First-principles data

CuAgGa4As2Te4 [C222] / DFT-r2SCAN / mass density 5.735 g/cc / mean nearest-neighbour distance 2.544 Å / lattice parameter a 5.926 Å / b 18.30 Å / lattice parameter c 5.929 Å / mean nearest-neighbour (NN) distance of copper for a coordination number of 4 2.567 Å